Computed values

chromium diselenide (CrSe2) (space group R-3m, rhombohedral) | r2SCAN | magnetic moment 0.8 Bohr magnetons per atom
stannite-type copper manganese tin selenide, +2% biaxial strain in the (001) plane, other dimensions held | optB88-vdW | magnetic moment 0.6 Bohr magnetons per atom